First-principles data

According to r²SCAN, the Cd_Ir defect in IrLaGe [I41md] (1 in 10) has an energy of substitution of 1.07 eV.